Simulation summary

Crystal; System; Method; Remark; Thermodynamic energy threshold E_thr at 0 K [eV]
gas-phase dissociative electron attachment e⁻ + Pt(CO)2(CNMe) → Pt(CO)2⁻ + CNMe; CNMe: methyl isocyanide; CCSD(T)//ωB97X-D3(BJ); not checked against measurements; 0.21
gas-phase ion-pair formation e⁻ + MgCl(NMe2) → MgCl⁻ + NMe2⁺ (rearranged) + e⁻; -; PBE0-D3(BJ)//ωB97X-D3(BJ); not checked against measurements; 7.00